Simulation summary

We ran r2SCAN on the Pb_Sc defect in AlB2-type scandium diboride (doped with 4.17% lead) and found that its cell parameter a is 3.140 Å, its lattice parameter c is 3.567 Å, its average nearest-neighbor distance at the 12-coordinate dopant site is 2.670 Å and its volume change per atom is 0.994 %.

When the Au_Rh defect in Hf2RhAl3 (#166) (1 in every 4 substituted) is calculated with r2SCAN, the cell parameter a is 5.268 Å, the lattice parameter c is 12.59 Å, the average nearest-neighbor distance at the 6-coordinate dopant site is 2.644 Å and the volume change per atom is 0.950 %.

When the Sn_Si defect (next to 2 Ge and 2 Si) in GeSi2 (#10) (1 in every 16 substituted) is calculated with r2SCAN, the cell parameter a is 6.808 Å, the b lattice parameter is 3.931 Å, the lattice parameter c is 9.627 Å, the average nearest-neighbor distance at the 4-coordinate dopant site is 2.534 Å and the volume change per atom is 2.585 %.

When HCrO2 (#9) is calculated with r2SCAN, the cell parameter a is 5.884 Å, the b lattice parameter is 8.685 Å and the lattice parameter c is 5.691 Å.

We ran rVV10 on MnTe2 (P-3m1) and found that its cell parameter a is 3.923 Å and its lattice parameter c is 6.025 Å.

When ScCo3B2 (#191) is calculated with r2SCAN, the cell parameter a is 4.886 Å and the lattice parameter c is 2.913 Å. In experiments on ScCo3B2 (P6/mmm), a = 4.864 Å (298 K).

We ran r2SCAN on Bi substituting for Nb in Sr2AlNbO6 (Fm-3m) (1 in 4) and found that its cell parameter a is 7.824 Å, its average nearest-neighbor distance at the 6-coordinate dopant site is 2.060 Å and its volume change per atom is 1.407 %.

We ran r2SCAN on the Ir_Pt defect (next to 8 Pt and 4 Zn) in Pt5Pd2Zn (#139) (1 in every 25 substituted) and found that its cell parameter a is 3.890 Å, its lattice parameter c is 15.73 Å, its average nearest-neighbor distance at the 12-coordinate dopant site is 2.723 Å and its volume change per atom is -0.173 %.